Computed values

thermal ALD of Mo2N on Mo/N-terminated β-Mo2N(001) from MoO2Cl2, then (CH3)2NNH2 (doses: 10 Pa for 2 s then 100 Pa for 10 s, with 5 s purges) was studied in a mean-field microkinetic model on r2SCAN+rVV10//rev-vdW-DF2 (worse than guessing on published processes) (remark: this model missed its lab check; the model lacks some of a nitride's states, so a lack of growth may be false; saturation is unsure, as dense layers rebuild the surface; no growth of Mo2N; that may be false, as this functional puts deposition too far uphill), where its net Mo deposition per ALD cycle at 400 °C equals 0.0097 atoms/nm² and its net N deposition per ALD cycle at 400 °C equals 0.0097 atoms/nm². thermal ALD of Mo5Si3 on Si-terminated Mo5Si3(110) from Mo(CO)6, then Si3H8 (doses: 10 Pa for 2 s then 100 Pa for 10 s, with 5 s purges) was studied in a mean-field microkinetic model on rev-vdW-DF2 (worse than guessing on published processes) (remark: this model missed its lab check; growth from the precursor alone may be false; the model has no sink for the precursor's carbon, so any that stays limits growth; no growth of Mo5Si3; that may be false, as this functional puts deposition too far uphill), where its net Mo deposition per ALD cycle at 300 °C equals 0.046 atoms/nm², its net Si deposition per ALD cycle at 300 °C equals 0.093 atoms/nm², its net Mo deposition per ALD cycle at 400 °C equals 0.11 atoms/nm² and its net Si deposition per ALD cycle at 400 °C equals 0.22 atoms/nm². the MoF5/Al(CH3)3 thermal ALD process for Mo on Mo(110) (doses: 10 Pa for 2 s then 100 Pa for 10 s, with 5 s purges) was studied in a mean-field microkinetic model on r2SCAN+rVV10//rev-vdW-DF2 (worse than guessing on published processes) (remark: this model missed its lab check; saturation is unsure, as dense layers rebuild the surface; no growth of Mo, with solid C favoured; that may be false, as this functional puts deposition too far uphill), where its net Mo deposition per ALD cycle at 100 °C equals 0.00 atoms/nm², its net Mo deposition per ALD cycle at 300 °C equals 0.00 atoms/nm² and its net Mo deposition per ALD cycle at 400 °C equals 0.00 atoms/nm². thermal ALD of MoSi2 on Si-terminated hexagonal MoSi2(10-11) by sequential exposure to MoBr4, SiHCl3 and H2 (doses: 10 Pa for 2 s then 100 Pa for 10 s then 100 Pa for 10 s, with 5 s purges) was studied in a mean-field microkinetic model on rev-vdW-DF2 (worse than guessing on published processes) (remark: this model missed its lab check; growth from the precursor alone may be false; some by-products' volatility is assumed; saturation is unsure, as dense layers rebuild the surface; self-limited growth, off the film's composition; the amount may depend on the film's assumed reach), where its net Mo deposition per ALD cycle at 400 °C equals 3.9 atoms/nm² and its net Si deposition per ALD cycle at 400 °C equals 0.63 atoms/nm².